{"compound": "hydrogen-terminated Si(001) 2×1 surface", "system": "band of the twist of BH2 bonded to two Ge (one mode per cell) at the reacting site after the step BH3(g) + H* → BH2* + H2(g) (at a surface Ge atom next to Ge), 2.4 nm² per periodic cell", "method": "DFT-PBEsol", "remark": "not checked against measurements; the product may have lower forms; rough, from few k-points", "IR intensity per cell summed over both in-plane directions [km/mol]": 14}
{"compound": "α-cristobalite SiO2(101) with 4.9 single silanols per nm²", "system": "band of the N-H stretch of NH bonded to Hf and N (one mode per cell) at the reacting site after the step O-HfCl3* + N2H4 → O-HfCl2(NHNH2)* + HCl (earlier: HfCl4 binds at O-H and loses Cl as HCl), 1.6 nm² cell", "method": "rev-vdW-DF2", "remark": "not checked against measurements; the product may have lower forms", "per-cell infrared absorption intensity for light polarized normal to the surface [km/mol]": 2.7}